compound	symmetry	functional	Re(ε) at 633 nm	imaginary relative permittivity (2nk) at 633 nm
Zn2Ga2Bi	I4/mmm	r2SCAN	-44	37